## trigonal cesium silver lead fluoride (CsAgPbF6) (P312)
PBEsol results
G_VRH: 5.71 GPa
Hill Young's modulus EH: 15.65 GPa
c11: 34.46 GPa
c12: 25.95 GPa
c13: 14.14 GPa

## tetragonal francium thallium niobium selenide (FrTl2NbSe4) (I-42m)
PET-MAD-S 1.6 (machine-learned potential) results
G_VRH: 6.37 GPa
Hill Young's modulus EH: 17.14 GPa
c11: 47.02 GPa
c12: 9.55 GPa
c13: 6.89 GPa
c33: 30.20 GPa